According to HSE06 on r2SCAN geometries, an O atom (bonded to 1 Ga and 2 Zn; 3.16 Å from the defect) at interstitial H (charge -1; as H on metal; nearest metals Zn at 1.6 Å, Zn at 1.7 Å, Zn at 3.0 Å, Ga at 3.1 Å and Zn at 3.2 Å) in non-crystalline InGaZnO4 (remark: such values missed their lab check; a learned potential made the glass; usually not the lowest form at this charge) has a ¹⁷O quadrupolar coupling constant C_Q of 3.89 MHz.